Computed values

TiNi6Sn [P4/mmm] by DFT-r2SCAN => mean Bader charge (Ti) 1.46 e, mean Bader charge (Ni) -0.34 e, mean Bader charge (Sn) 0.56 e